First-principles data

## ordered Sc$_{3}$Ga$_{0.5}$Al$_{0.5}$ in P4/mmm
r2SCAN results
L*: 79
colour parameter a*: 0.00
CIELAB yellow-blue coordinate b*: 15
chroma in the CIE L*a*b* colour space: 15

## ordered Hf$_{0.25}$Ti$_{0.75}$ in Cmcm
r2SCAN results
elastic constant C$_{11}$: 187 GPa
elastic constant C$_{12}$: 81.8 GPa
elastic constant C$_{13}$: 73.8 GPa
elastic constant C$_{22}$: 185 GPa
elastic constant C$_{23}$: 71.9 GPa
elastic constant C$_{33}$: 195 GPa

## Ta$_{2}$Co$_{3}$Ga in P6$_{3}$/mmc
r2SCAN results
magnetic moment per atom: 1.04 Bohr magnetons per atom

## Sr2CuGaO3S in P4/nmm
r2SCAN results
first-neighbor distance r(Ga–O): 1.88 Å
first-neighbor distance r(Cu–S): 2.39 Å
first-neighbor distance r(Sr–O): 2.46 Å